First-principles data

Crystal	Symmetry	Case	Method	Remark	Surface energy [J/m²]
Mg2Zn2S3Te	Cm	(010) surface, 10.0 Å film	r2SCAN-L	doubtful: it includes the strain energy of another functional's geometry	0.39
Rb2MnHgCl6	Fm-3m, No. 225	(100)-oriented surface, 7.2 Å film	MACE-MPA-0 (machine-learned potential)	not the ground state	0.14